First-principles data

TASK on r2SCAN+rVV10 geometries predicts that 2H-MoSe2 (space group P63/mmc) with F replacing 1% of the Se atoms (3.2×10²⁰ cm⁻³) (bulk layered, fixed cell of the undoped crystal (r2SCAN+rVV10), periodic neutral dopants, mirror-only m site, SOC excluded) (remark: not checked against measurements; another form is close in energy, and other methods may prefer it) has an energy of the conduction-band valley at fractional position 0.25 along the K→H line relative to the conduction-band minimum, undoped host of 0.033 eV, a doping-induced change in the separation from the CB minimum of the conduction valley at 0.25 of the way from K to H of -0.022 eV, a depth of the valence valley at K below the valence band edge in the undoped host of 0.329 eV and a doping-induced change in the depth of the K valence valley below the VBM of 0.002 eV.
TASK on r2SCAN+rVV10 geometries gives 2H-WSe2 (space group P63/mmc) with P replacing 1% of the Se atoms (3.2×10²⁰ cm⁻³) (neutral dopants periodically arranged in the layered bulk, cell fixed to the undoped r2SCAN+rVV10 one, spin-orbit interaction omitted) (remark: not checked against measurements) an energy of the conduction-band valley at fractional position 0.25 along the K→H line relative to the conduction-band minimum, undoped host of 0.186 eV, a doping-induced change in the separation from the CB minimum of the conduction valley at 0.25 of the way from K to H of -0.005 eV, a depth of the valence valley at K below the valence band edge in the undoped host of 0.222 eV and a doping-induced change in the depth of the K valence valley below the VBM of 0.029 eV.